Calculated properties

Formula; System; Method; Remark; Binding energy to the surface (negative if bound) [eV]
HNEtMe adsorbed on α-cristobalite SiO2(101) with 2.4 OSiMe3 and 2.4 OH per nm²; coverage 0.61 × 10¹⁴ cm⁻², molecular state; HSE06-D3//r²SCAN+rVV10; "not checked against measurements; distant slab atoms move, so it may depend on the cell's size; one of several forms of this termination"; -0.71
adsorbed N2O on a fluorinated monoclinic HfO2 (-111) surface carrying 18.3 F atoms per nm²; coverage 0.76 × 10¹⁴ cm⁻², molecular state; r²SCAN+rVV10; "not checked against measurements; the surface is metastable, as it has a lower form"; -0.38
SiH2Cl2 adsorbed on clean Si(100)-(2×2), primitive cell, buckled dimers; coverage 0.85 × 10¹⁴ cm⁻², molecular state; RPA+rSE@PBEsol//r²SCAN+rVV10; "not checked against measurements; at best metastable, as a reacted form is lower in r2SCAN+rVV10"; -0.43
InMe3 adsorbed on amorphous Al2O3 with 7.2 F per nm²; coverage 0.90 × 10¹⁴ cm⁻², molecular state; ωB97M-V//r²SCAN+rVV10; "not checked against measurements; one small patch, and a learned potential made the glass; the surface is metastable, as it has a lower form; at best metastable, as a reacted form is lower in r2SCAN+rVV10; a bond of the surface opens"; -0.93